We ran HSE03 on Fe3GaSi2 (space group P6/mmm) and found that its near-Fermi-level density of states (DOS, window half-width ≈ 0.4 eV) is 0.302 states/eV per atom and its maximum spin magnetic moment on a single atom is 2.615 Bohr magnetons.
We ran r2SCAN meta-GGA on AgNi2Au2Sn (space group Imm2) and found that its near-Fermi-level density of states (DOS, window half-width ≈ 0.4 eV) is 0.721 states/eV per atom and its largest normal-mode wavenumber at the simulation cell's Brillouin-zone center is 277.6 cm^-1.
We ran rVV10 on NiCoS2 (space group P-4m2) and found that its near-Fermi-level density of states (DOS, window half-width ≈ 0.4 eV) is 1.012 states/eV per atom and its maximum spin magnetic moment on a single atom is 1.315 Bohr magnetons.
We ran DFT-LDA on HfCo2Au (space group P4/mmm) and found that its near-Fermi-level density of states (DOS, window half-width ≈ 0.4 eV) is 0.848 states/eV per atom, its spin polarization near the Fermi level is -47.81 % and its maximum spin magnetic moment on a single atom is 0.486 Bohr magnetons.
When HfZr3B4 (space group Cm) is calculated with r2SCAN meta-GGA, the near-Fermi-level density of states (DOS, window half-width ≈ 0.4 eV) is 0.585 states/eV per atom, the largest normal-mode wavenumber at the simulation cell's Brillouin-zone center is 604.9 cm^-1 and the energy of mixing ΔE_mix (reference states: HfB and ZrB, both in space group Cmcm) is 3.077 meV per atom.
When ZrNbAl (space group I4/mmm) is calculated with r2SCAN+SOC, the near-Fermi-level density of states (DOS, window half-width ≈ 0.4 eV) is 0.786 states/eV per atom.
When InBiS2 (space group C2/m) (P = 8 GPa) is calculated with optB88-vdW, the near-Fermi-level density of states (DOS, window half-width ≈ 0.4 eV) is 0.145 states/eV per atom.
When hcp scandium is calculated with HSE06 hybrid DFT, the near-Fermi-level density of states (DOS, window half-width ≈ 0.4 eV) is 1.316 states/eV per atom.
When CaYPt2Cd (space group C2) is calculated with r2SCAN meta-GGA, the near-Fermi-level density of states (DOS, window half-width ≈ 0.4 eV) is 0.441 states/eV per atom, the largest normal-mode wavenumber at the simulation cell's Brillouin-zone center is 228.5 cm^-1 and the energy of mixing ΔE_mix (reference states: Ca2Pt2Cd and Y2Pt2Cd, both in space group Immm) is -0.375 meV per atom.
When ZnSi (space group Pnma) is calculated with r2SCAN meta-GGA, the near-Fermi-level density of states (DOS, window half-width ≈ 0.4 eV) is 0.225 states/eV per atom.
We ran LAK on CoNi2Si3P6 (space group C2) and found that its near-Fermi-level density of states (DOS, window half-width ≈ 0.4 eV) is 0.444 states/eV per atom.
When SrTaP2O8 (space group C2/m) is calculated with MN15-L, the near-Fermi-level density of states (DOS, window half-width ≈ 0.4 eV) is 0.281 states/eV per atom.
We ran DFT (PBEsol) on BaSr2ZrAl2O9 (space group P-3m1) (+1% biaxial strain in the (0001) plane, other dimensions held) and found that its near-Fermi-level density of states (DOS, window half-width ≈ 0.4 eV) is 0.636 states/eV per atom, its energy relative to the unstrained structure is 2.732 meV per atom and its mean in-plane stress (negative in compression) is 3.505 GPa.
When CoGe2 (cobalt digermanide) (space group I4/mcm) is calculated with vdW-DF3-opt2, the near-Fermi-level density of states (DOS, window half-width ≈ 0.4 eV) is 0.481 states/eV per atom.
We ran HSE06 hybrid DFT on Ti3GaN (space group P4/mbm) and found that its near-Fermi-level density of states (DOS, window half-width ≈ 0.4 eV) is 0.552 states/eV per atom.
When Ti2TaMoNb2C6 (space group C2) (biaxially strained by -0.5% in the (001) plane) is calculated with HSE06 hybrid DFT, the near-Fermi-level density of states (DOS, window half-width ≈ 0.4 eV) is 0.252 states/eV per atom, the energy relative to the unstrained structure is 1.105 meV per atom and the mean in-plane stress (negative in compression) is -3.429 GPa.
When PdO2 (palladium dioxide) (space group Pa-3) is calculated with r2SCAN meta-GGA, the near-Fermi-level density of states (DOS, window half-width ≈ 0.4 eV) is 0.680 states/eV per atom.
We ran DFT (PBEsol) on Co2NiCu3Zn3Al3 (space group Cmm2) and found that its near-Fermi-level density of states (DOS, window half-width ≈ 0.4 eV) is 0.440 states/eV per atom, its spin polarization near the Fermi level is -3.73 %, its largest normal-mode wavenumber at the simulation cell's Brillouin-zone center is 354.4 cm^-1, its maximum spin magnetic moment on a single atom is 0.464 Bohr magnetons and its energy of mixing ΔE_mix (reference states: NiCuZnAl and CoCuZnAl, both in space group P4mm) is 6.465 meV per atom.
We ran DFT (PBEsol) on TaNbCo4Al6 (space group I4/mmm) (cell parameters taken from TaNbRh4Al6) and found that its near-Fermi-level density of states (DOS, window half-width ≈ 0.4 eV) is 0.573 states/eV per atom, its spin polarization near the Fermi level is 7.06 % and its maximum spin magnetic moment on a single atom is 0.186 Bohr magnetons.
We ran r2SCAN meta-GGA on Nb5WC3N3 (space group P3m1) and found that its near-Fermi-level density of states (DOS, window half-width ≈ 0.4 eV) is 0.346 states/eV per atom.
We ran r2SCAN meta-GGA on HfGeSe4 (space group I4_1/a) (uniaxial ε_[100] = +2.4%, ε⊥ = 0) and found that its near-Fermi-level density of states (DOS, window half-width ≈ 0.4 eV) is 0.261 states/eV per atom, its energy relative to the unstrained structure is 5.497 meV per atom and its σ (uniaxial, tension positive) is 3.094 GPa.
When D022 vanadium trialuminide is calculated with AM05, the near-Fermi-level density of states (DOS, window half-width ≈ 0.4 eV) is 0.295 states/eV per atom.
When ZrSn3Te7Se (space group Pm) is calculated with HSE06 hybrid DFT, the near-Fermi-level density of states (DOS, window half-width ≈ 0.4 eV) is 0.496 states/eV per atom.
We ran HSE06 hybrid DFT on VHfTaC3 (space group P-3m1) and found that its near-Fermi-level density of states (DOS, window half-width ≈ 0.4 eV) is 0.233 states/eV per atom.
When Pt9Al2Ga (space group P-3m1) is calculated with HSE06 hybrid DFT, the near-Fermi-level density of states (DOS, window half-width ≈ 0.4 eV) is 0.478 states/eV per atom, the largest normal-mode wavenumber at the simulation cell's Brillouin-zone center is 235.7 cm^-1 and the energy of mixing ΔE_mix (reference states: Pt3Al and Pt3Ga, both in space group Pm-3m) is 0.411 meV per atom.
When Hf3Nb5Ru4 (space group I4/mmm) (-2% strain applied along the [001] axis) is calculated with v2-sregTM, the near-Fermi-level density of states (DOS, window half-width ≈ 0.4 eV) is 0.789 states/eV per atom.
When CdNSe2S (space group P-1) is calculated with optB88-vdW, the near-Fermi-level density of states (DOS, window half-width ≈ 0.4 eV) is 0.197 states/eV per atom.
We ran DFT (PBEsol) on BaTl2Te4 (space group Cccm) and found that its near-Fermi-level density of states (DOS, window half-width ≈ 0.4 eV) is 0.160 states/eV per atom.
We ran DFT (PBEsol) on Li2CdTi6C3 (space group Cm) and found that its near-Fermi-level density of states (DOS, window half-width ≈ 0.4 eV) is 0.699 states/eV per atom, its spin polarization near the Fermi level is -2.73 %, its Hill-averaged shear modulus GH is 26.35 GPa, its Young's modulus E in the Hill approximation is 71.93 GPa, its largest normal-mode wavenumber at the simulation cell's Brillouin-zone center is 687.4 cm^-1 and its maximum spin magnetic moment on a single atom is 0.066 Bohr magnetons.
We ran HSE06 hybrid DFT on Au2Ge2BiSb (space group Pm) and found that its near-Fermi-level density of states (DOS, window half-width ≈ 0.4 eV) is 0.396 states/eV per atom and its energy of mixing ΔE_mix (reference states: AuGeBi and AuGeSb, both in space group P3m1) is 5.242 meV per atom.
When CSi5 (space group C2/m) is calculated with r2SCAN meta-GGA, the near-Fermi-level density of states (DOS, window half-width ≈ 0.4 eV) is 0.049 states/eV per atom.
When NbVF6 (space group I4/mmm) (+4.5% biaxial strain in the (001) plane, other dimensions held) is calculated with WC, the near-Fermi-level density of states (DOS, window half-width ≈ 0.4 eV) is 0.495 states/eV per atom and the maximum spin magnetic moment on a single atom is 2.448 Bohr magnetons.